First-principles data

r²SCAN predicts that monoclinic Ba₄AlInSn₂As₂ in No. 6 has a shear modulus (Hill average) of 16.04 GPa, a Young's modulus (Hill average) of 40.43 GPa, an energy of mixing from Ba2AlSnAs and Ba2InSnAs in the P21/m structure of 3.116 meV/atom, a Poisson's ratio (Hill average) of 0.261, a longitudinal speed of sound in a polycrystal of 3.216 km/s and a transverse speed of sound in a polycrystal of 1.830 km/s.
r²SCAN predicts that orthorhombic Sc₂Pt₅Ge (scandium platinum germanide) in No. 55 has a density of states within about 0.4 eV of the Fermi level of 0.549 states/eV per atom.
r²SCAN gives orthorhombic HfSnO₄ (hafnium tin oxide) in No. 65 a lattice constant a of 6.779 Å, a lattice constant b of 6.831 Å and a lattice constant c of 3.201 Å.
SevenNet-l3i5 (machine-learned potential) predicts that a substitutional mercury impurity at the gallium site (Hg_Ga) in cubic RuCoGaGe (ruthenium cobalt gallium germanide) in No. 216 (substituted fraction x = 1/8) has a substitution energy of 1.44 eV.